ordered Mg$_{0.5}$Zn$_{0.5}$Se (space group I$\bar{4}$2d) was studied in PBEsol, where its bulk modulus B$_0$ equals 56 GPa.
YNbO$_4$ (space group P2/c) was studied in PET-OMAD-S (machine-learned potential), where its bulk modulus B$_0$ equals 155 GPa.
HfWCu$_4$ (space group F$\bar{4}$3m) was studied in PBEsol, where its bulk modulus B$_0$ equals 186 GPa.
Al$_3$As$_3$Si$_3$Se$_2$S (space group P31m) was studied in rev-vdW-DF2, where its bulk modulus B$_0$ equals 34 GPa.
Within PET-OMat-S (machine-learned potential), CsMgAgSe$_2$ (space group Cmme) is found to have a bulk modulus B$_0$ of 17 GPa.
As$_4$Se$_3$SBr$_4$ (space group Cm) was studied in PET-OMat-S+D3(BJ) (machine-learned potential), where its bulk modulus B$_0$ equals 22 GPa.
Within PET-OMAD-S+D3(BJ) (machine-learned potential), ordered GaP$_{0.8}$As$_{0.2}$ (space group I$\bar{4}$m2) is found to have a bulk modulus B$_0$ of 81 GPa.
ZrSi$_4$C$_5$ (space group I$\bar{4}$) was studied in HSE06, where its bulk modulus B$_0$ equals 208 GPa.
Within PET-OMAD-S+D3(BJ) (machine-learned potential), ZnSiPSb (space group I2$_1$2$_1$2$_1$) is found to have a bulk modulus B$_0$ of 73 GPa.
Au$_2$SiS$_3$ (space group Cc) was studied in PBEsol, where its bulk modulus B$_0$ equals 20 GPa.
Within PBEsol, K$_2$NaSb (space group F$\bar{4}$3m) is found to have a bulk modulus B$_0$ of 17 GPa.
Within PET-MAD-S 1.6 (machine-learned potential), AlB$_4$N$_5$ (space group I$\bar{4}$m2) is found to have a bulk modulus B$_0$ of 317 GPa.
YCuIn$_3$ (space group I4mm) was studied in PET-MAD-S 1.6 (machine-learned potential), where its bulk modulus B$_0$ equals 72 GPa.
MgLaAgP2 (space group P3m1) was studied in PBEsol, where its bulk modulus B$_0$ equals 80 GPa.
Nb$_6$CN$_2$ (space group P$\bar{3}$1m) was studied in PBEsol, where its bulk modulus B$_0$ equals 270 GPa.
Within PBEsol, TaCuAl (space group P4/nmm) is found to have a bulk modulus B$_0$ of 144 GPa.
Within SevenNet-l3i5 (machine-learned potential), BaO$_4$I$_2$ (space group Ccce) (remark: doubtful: the cell is unstable against strain in DFT) is found to have a bulk modulus B$_0$ of 23 GPa.
Within PET-OMAD-S (machine-learned potential), ordered GeS$_{0.2}$Se$_{0.6}$Te$_{0.2}$ (space group R3m) is found to have a bulk modulus B$_0$ of 43 GPa.
Hf3ZrCl8 (space group R3m) was studied in rVV10, where its bulk modulus B$_0$ equals 42 GPa.
Within HSE06, NiCu3Al4 (space group P4/mmm) is found to have a bulk modulus B$_0$ of 131 GPa.
Ca$_3$SeTe$_2$ (space group Immm) was studied in PBEsol, where its bulk modulus B$_0$ equals 44 GPa.
Within PBEsol, AuIn$_2$Ga (space group R3m) is found to have a bulk modulus B$_0$ of 59 GPa.
Within r²SCAN, ordered CaMg$_2$Te$_{1.5}$S$_{1.5}$ (space group C2/m) is found to have a bulk modulus B$_0$ of 46 GPa.
Hf$_3$TaRh$_4$ (space group Cm) was studied in r²SCAN, where its bulk modulus B$_0$ equals 193 GPa.